[PET-OMAD-S (machine-learned potential)] Ta2V2C3 [R3m]: bulk modulus = 254 GPa
[PET-OMat-S (machine-learned potential)] Au4Pd4Mg [I4/mmm]: bulk modulus = 137 GPa
[PBEsol] PbSbAsO6 [P312]: bulk modulus = 112 GPa
[PBEsol] CuCo5Ag2 [Cmmm]: bulk modulus = 185 GPa
[MACE-MPA-0 (machine-learned potential)] InYOS2 [P4/nmm]: bulk modulus = 73 GPa
[PET-OMat-S (machine-learned potential)] CdSr2GeN [P2_1/m]: bulk modulus = 42 GPa
[r²SCAN+D3(BJ)] 1T-vanadium disulfide [P-3m1]: bulk modulus = 51 GPa
[PET-MAD-S 1.6 (machine-learned potential)] ordered Sn1.5Ge2.5Pb3 [Cm]: bulk modulus = 44 GPa
[PET-OMAD-S (machine-learned potential)] InZnY [C2/m]: bulk modulus = 69 GPa
[HSEsol] Cr6AlP [Pm-3]: bulk modulus = 287 GPa
[r2SCAN] Zn2TlRbP2 [P-3m1]: bulk modulus = 44 GPa
[MACE-MPA-0 (machine-learned potential)] Ba3CaTi4O10 [I4/mmm]: bulk modulus = 117 GPa
[PET-OMat-S (machine-learned potential)] CdMn2Rh3 [P4/mmm]: bulk modulus = 147 GPa
[r2SCAN] Mn3Al2Si [Cmmm]: bulk modulus = 141 GPa
[MACE-MPA-0 (machine-learned potential)] Cu3SrGe4O12 [Im-3]: bulk modulus = 179 GPa
[SevenNet-0 (machine-learned potential)] VPd2Au [Cmcm] (remark: not the ground state): bulk modulus = 175 GPa